Calculated properties

* TiSe2, sheet, two layers, parallel, Se over Ti: PBE+D3(BJ) DOS within ~0.2 eV of E_F 0.290 states/eV per atom, binding energy per unit area between the two layers 0.458 J/m²
* TaS2, sheet, two layers, turned 180°, S over Ta: rev-vdW-DF2 DOS within ~0.2 eV of E_F 0.756 states/eV per atom, binding energy per unit area between the two layers 0.393 J/m²
* NbS₂, atomically thin sheet, 2L, parallel orientation, S eclipsing S: DFT (LDA) DOS within ~0.2 eV of E_F 0.631 states/eV per atom
* FeBr₂, atomically thin sheet: DFT (LDA) DOS within ~0.2 eV of E_F 1.085 states/eV per atom, near-E_F spin polarization -100 %, maximum atom-resolved spin moment 3.443 Bohr magnetons
* Ti₂Te₂P, atomically thin sheet: LDA (VWN) DOS within ~0.2 eV of E_F 0.484 states/eV per atom
* B₂CTe, atomically thin sheet: rev-vdW-DF2 DOS within ~0.2 eV of E_F 0.398 states/eV per atom
* SnTe₂, atomically thin sheet, 180°-twisted bilayer, Te-on-Te stacking: RPBE+D3 (remark: doubtful) DOS within ~0.2 eV of E_F 0.452 states/eV per atom
* NbNI, atomically thin sheet, bilayer, one layer rotated by 180°, I directly above N: DFT (LDA) DOS within ~0.2 eV of E_F 0.553 states/eV per atom
* TiSSe, sheet, two layers, parallel, Se over S: DFT (LDA) DOS within ~0.2 eV of E_F 0.260 states/eV per atom
* VS₂, atomically thin sheet, 180°-twisted bilayer, S-on-S stacking: DFT-PBEsol DOS within ~0.2 eV of E_F 0.680 states/eV per atom, near-E_F spin polarization -17.04 %, maximum atom-resolved spin moment 0.536 Bohr magnetons
* NbSSe, sheet, two layers, parallel, Se over S: PBE+D3(BJ) DOS within ~0.2 eV of E_F 0.901 states/eV per atom, binding energy per unit area between the two layers 0.392 J/m²
* PtTe, sheet, two layers, parallel, Te over Pt: DFT (LDA) DOS within ~0.2 eV of E_F 0.562 states/eV per atom, binding energy per unit area between the two layers 0.527 J/m²